TaV4S8 (space group C2/m) by GGA-PBEsol (remark: doubtful: it relaxed to a cell whose proportions differ from the given one's by over 8%) → density of states within about 0.4 eV of the Fermi level 0.712 states/eV per atom, spin polarisation near the Fermi level 2.98 %, largest spin moment on one atom 0.145 μB, energy of mixing from V5S8 and Ta5S8 in the C2/m structure 25.40 meV/atom
Fe8Al (space group I4/mmm), neutral H_i center, periodic cell with 27 atoms by BLYP → density of states within about 0.4 eV of the Fermi level 1.004 states/eV per atom, spin polarisation near the Fermi level -0.78 %, net spin moment of the cell 50.3 μB, largest spin moment on one atom 2.250 μB
D022 TaPd3 (space group I4/mmm) by optB88-vdW → density of states within about 0.4 eV of the Fermi level 0.405 states/eV per atom
TiIrO4 (space group I4_1md) by LDA (remark: doubtful: the average over energy may be far from the value at the Fermi level itself, and can even change the other way) → density of states within about 0.4 eV of the Fermi level 0.433 states/eV per atom
Ru2Pt3 (space group R-3m), Ag_Pt center (next to 12 Pt), 1 of 21 replaced by r²SCAN → density of states within about 0.4 eV of the Fermi level 0.990 states/eV per atom
Nb9Mo7 (space group Pm-3m), W_Nb center (next to 8 Nb), 1 of 18 replaced by GGA-PBEsol → density of states within about 0.4 eV of the Fermi level 0.686 states/eV per atom
Nb3WO6 (space group P1), neutral H interstitial, 30-atom cell by r²SCAN (remark: doubtful: the cells may differ in a second way, such as a distortion that only some of them made, so their differences needn't come from the stated change) → density of states within about 0.4 eV of the Fermi level 0.330 states/eV per atom
tungsten monoboride (space group C2/c), Cd_W center, 1 of 14 replaced by rev-vdW-DF2 → density of states within about 0.4 eV of the Fermi level 0.377 states/eV per atom
TaPt12In3 (space group P4/mmm), Ge substituting for In (site 1 of 2), 1 in 6 by BEEF-vdW → density of states within about 0.4 eV of the Fermi level 0.457 states/eV per atom
Ta5WAl2C4 (space group P-3m1), neutral B interstitial, 48-atom cell by HSE → density of states within about 0.4 eV of the Fermi level 0.263 states/eV per atom
Sc6GeS5 (space group C2/m) by GGA-PBEsol → density of states within about 0.4 eV of the Fermi level 0.436 states/eV per atom
Ti6SiC2 (space group P-6) by MS-PBEl → density of states within about 0.4 eV of the Fermi level 0.594 states/eV per atom, energy of mixing from Ti2Si and Ti2C in the P-62m structure -23.39 meV/atom
BaMg4Ge3 (space group P4/mmm), neutral v_Mg center, periodic cell with 32 atoms by BEEF-vdW → density of states within about 0.4 eV of the Fermi level 0.234 states/eV per atom
ordered Mg2.5Zn0.5In (space group C2/m) by SCAN+rVV10 → density of states within about 0.4 eV of the Fermi level 0.363 states/eV per atom
Nb4Mn3Fe (space group Pmmm), neutral Fe_Nb center (next to 4 Fe and 4 Mn), periodic cell with 32 atoms by r²SCAN → density of states within about 0.4 eV of the Fermi level 0.532 states/eV per atom, spin polarisation near the Fermi level 16.83 %, net spin moment of the cell 7.93 μB, largest spin moment on one atom 3.168 μB
NaBa3Nb2O9 (space group P-3m1) by AM05 → density of states within about 0.4 eV of the Fermi level 0.685 states/eV per atom
H2I3 (space group Fdd2), S_I center (site 1 of 2), 1 of 18 replaced by PBEsol+D3(BJ) (remark: doubtful) → density of states within about 0.4 eV of the Fermi level 0.476 states/eV per atom
ScPd5Si (space group P4/mmm), Pb substituting for Si, 1 in 4 by r²SCAN → density of states within about 0.4 eV of the Fermi level 0.210 states/eV per atom
TiV2Ir (space group P4_2/mmc) by N12 → density of states within about 0.4 eV of the Fermi level 0.914 states/eV per atom
MnFe6Ge6 (space group P6/mmm) by r²SCAN → density of states within about 0.4 eV of the Fermi level 0.446 states/eV per atom, spin polarisation near the Fermi level -19.21 %, largest spin moment on one atom 4.029 μB
ordered YIn0.5Ga0.5Al2 (space group P4/mmm) by r²SCAN → density of states within about 0.4 eV of the Fermi level 0.316 states/eV per atom, energy of mixing from YGaAl2 and YInAl2 in the P4/mmm structure 1.527 meV/atom
ZrCu7Al5 (space group Cm) by HSE → density of states within about 0.4 eV of the Fermi level 0.230 states/eV per atom
Zr5Sn3P (space group P6_3/mcm), As_P center, 1 of 4 replaced by SG4 → density of states within about 0.4 eV of the Fermi level 0.524 states/eV per atom
ScRh3B4 (space group P6_3/m), neutral v_B center (8-fold site), periodic cell with 32 atoms by HSEsol → density of states within about 0.4 eV of the Fermi level 0.198 states/eV per atom